First-principles data

Task: estimate the MACE-MPA-0+D3(BJ) (machine-learned potential) result for monoclinic Ga2InS2Se in Cm, #8.
Answer: shear modulus (VRH average) 13.99 GPa, VRH-averaged elastic modulus E 36.27 GPa, maximum zone-centre phonon frequency ω_max of the modelled cell 332.4 1/cm and VRH Poisson's ratio 0.296

Q: What does PET-OMat-S (machine-learned potential) give for rhombohedral BaCu2Mg in R-3m, #166?
A: The shear modulus (VRH average) is 14.32 GPa, the VRH-averaged elastic modulus E is 38.06 GPa, the elastic constant C11 is 69.71 GPa, the elastic constant C12 is 39.87 GPa, the elastic constant C13 is 18.89 GPa and the elastic constant C33 is 50.96 GPa.